{"formula": "Ba4Sr2Te3S3", "sg": "Cm", "xc": "DFT-HSE06", "calculated energy gap [eV]": 2.48}
{"formula": "SrCaO4", "sg": "C2", "case": "+3% biaxial strain in the (001) plane, other dimensions held", "xc": "DFT (LDA)", "E_strained − E_unstrained [meV/atom]": 15.96, "direction-averaged in-plane stress σ_ip (positive for tension) [GPa]": 6.031}
{"formula": "CuAgB2S2Se2", "sg": "C2", "case": "+0.8% biaxial strain in the (010) plane", "xc": "LDA+U", "calculated smallest direct gap [eV]": 1.920}
{"formula": "O12Sc6Te", "sg": "R-3", "xc": "PBEsol+U", "calculated energy gap [eV]": 3.49}
{"formula": "AsGaIn4P4", "sg": "Imm2", "xc": "GFN1-xTB (tight binding)", "wavenumber of the lowest-lying optical phonon at the Brillouin zone centre (negative if imaginary) [cm-1]": 30.93}
{"formula": "CuAl2-type CuIn2", "sg": "I4/mcm", "case": "under +1.5% shear between [001] and [100]", "xc": "DFT-r2SCAN", "wavenumber of the lowest-lying optical phonon at the Brillouin zone centre (negative if imaginary) [cm-1]": 69.39}
{"formula": "1T-niobium ditelluride", "case": "+0.75% uniaxial deformation along [11-20]", "xc": "HSE06+D3(BJ)", "calculated energy gap [eV]": 0.00, "measured": "unstrained NbTe2 (C2/m): band gap = 0 eV (a metal, no gap)"}
{"formula": "alpha-diplatinum silicide", "case": "(100) in-plane biaxial strain of -2.4%", "xc": "BLYP", "electronic density of states near the Fermi level (within about 0.2 eV) [states/eV per atom]": 0.279, "average electron speed at the Fermi level [10⁵ m/s]": 9.789, "E_strained − E_unstrained [meV/atom]": 9.711, "direction-averaged in-plane stress σ_ip (positive for tension) [GPa]": -3.790}